formula; space group; case; theory; result; experiment
HfTi₂C₂N; P-3m1, #164; -; PET-OMAD-S (machine-learned potential); volume per atom 10.5 Å³ per atom; -
cubic strontium molybdate(IV); Pm-3m, #221; -; PBE; "cell length a 3.996 Å; ρ_calc 6.024 g/cm^3; mean nearest-neighbour distance 2.164 Å"; a = 3.975 Å (cubic perovskite), density 6.127 g/cm³ (cubic perovskite, theoretical density)
scandium oxide; R-3c, #167; -; MACE-MPA-0 (machine-learned potential); E − E(Pna21) -38.18 meV atom⁻¹; -
Li₂AgBi; Fm-3m, #225; -; PET-OMAD-S (machine-learned potential); "elastic stiffness constant C11 40.02 GPa; elastic stiffness constant C12 43.49 GPa; elastic stiffness constant C44 34.59 GPa"; -
anti-ThCr2Si2-type Er2BiO2; I4/mmm; at 4 GPa; rSCAN; magnetic moment 1.15 Bohr magnetons per atom; -
Ba₃HfTi₂O₉; Amm2, #38; -; r²SCAN; "ρ_calc 6.768 g/cm^3; mean nearest-neighbour distance 2.108 Å; cell length a 12.04 Å; cell length b 5.801 Å; c-axis lattice parameter 5.830 Å; Hf-site bond length averaged over the 6 nearest neighbours 2.071 Å"; -
zinc-blende cadmium oxide; -; (110) in-plane biaxial strain of -2%; PBEsol; "total energy per atom referenced to zero strain 4.207 meV atom⁻¹; average in-plane stress (σ_xx + σ_yy)/2 (tensile > 0) -1.915 GPa"; -
PbGe₃; P-6m2, #187; in the unit cell of SnGe₃; PBE; electronic density of states near the Fermi level (within about 0.2 eV) 0.142 states/eV per atom; -